Calculated properties

YCoCuSi2 [I-4m2, #119]
functional: r2SCAN
bare Drude plasma energy: 4.52 eV
smallest principal value of unscreened ħω_p: 4.26 eV
lowest-energy plasmon: 16.67 eV
−ε′/ε″ (633 nm): 0.14
solar absorptivity of the opaque material: 47 %
light transmittance τ_v of a 10 nm layer: 33 %

S2Br2 [Aea2]
functional: r2SCAN+rVV10
sulfur 3p occupation number per atom: 4.0
bromine 4p occupation number per atom: 5.1
occupied Br 4p band centre relative to the VBM: -1.98 eV